RPA+ on r2SCAN's orbitals run on zinc telluride (ZnTe), O hopping between interstitial positions, zinc-blende, q=-2 (remark: this method missed its lab check) finished: migration barrier (in all three dimensions) = 1.89 eV
r2SCAN with HSE06 band edges run on rhombohedral lithium niobium oxide (Li7NbO6) (space group No. 146), Li vacancy, 9b position, fractional coordinates 0.02, 0.73, 0.56, optimal growth conditions for forming the defect (remark: further charges may be stable; The perfect crystal gains by a distortion that a defect or a carrier set off in another calculation, so it is probably unstable at 0 K, and these numbers are for the undistorted form) finished: formation energy with Fermi level at valence band top (charge 0) = 1.25 eV, formation energy with Fermi level at valence band top (charge -1) = 2.64 eV